DFT results

1. V2STe2 (P-6m2), (11-20) surface, 7.5 Å film: GGA-PBEsol magnetization M 0.10 μ_B/atom
2. Na3Sn (I4/mmm, no. 139), (100) face, 7.2 Å thin film: GGA-PBEsol (remark: doubtful) DOS near E_F (about ±0.2 eV) 0.431 states/eV per atom
3. Sn2CGe (R3m, no. 160): GGA-PBEsol lattice parameter a 3.902 Å, unit-cell parameter c 19.82 Å
4. Au2AgSn (P-6m2, no. 187), Pb on the Sn site, site fraction 1/8: LDA lattice parameter a 4.167 Å, unit-cell parameter c 5.500 Å, average distance from the dopant site to its 6 nearest neighbors 2.877 Å, change in average atomic volume 0.537 %